{"formula": "alpha-quartz SiO2", "sg": "P3221", "case": "Zn on Si's site, net spin 1 μB at charge -1 and 0 μB at charge -2", "xc": "HSE06", "remark": "such values missed their lab check", "full width at half maximum of the emission band at 0 K for electron capture at charge -1 [eV]": 0.56, "emission bandwidth at 0 K for hole capture by a center of charge -2 [eV]": 0.54}
{"formula": "amorphous InGaZnO4 of low density (4.75 g/cm³)", "case": "O atom (bonded to 1 In, 1 Ga and 1 Zn; 3.80 Å from the defect) at interstitial H (charge +1; as a hydroxyl; nearest metals Zn at 2.4 Å, Zn at 2.4 Å, Ga at 2.7 Å, In at 2.9 Å and Zn at 3.4 Å)", "xc": "r²SCAN", "remark": "such values missed their lab check; a learned potential made the glass", "¹⁷O QCC (C_Q) [MHz]": 4.47, "asymmetry ηQ of the quadrupole coupling tensor": 0.69}
{"formula": "Ni diffusion in bulk bcc W", "xc": "r²SCAN", "remark": "this method missed its lab check", "ΔE_sub of Ni relative to the most stable Ni state there [eV]": 0.00, "relative energy of the substitutional Ni–vacancy pair on W sites, referenced to the most stable Ni state there [eV]": 3.32, "energy of the Ni interstitial/interstitialcy relative to the lowest-energy Ni configuration there [eV]": 5.70}
{"formula": "non-polar orthorhombic (Pbcn) HfO2 with Ba on 3.12% of the cation sites and compensating vacancies on 1.56% of the O sites", "case": "clamped to the polar phase's (111) plane at +3% biaxial strain, in its own lowest orientation, one quasi-random Hf31BaO63 cell", "xc": "HSE06 on r²SCAN+rVV10 geometries", "remark": "not checked against measurements", "highest occupied level relative to that of the polar Pca2_1 film, aligned at the anions [eV]": -0.14, "CBM relative to the polar Pca21 film's CBM, anion-aligned [eV]": 0.00}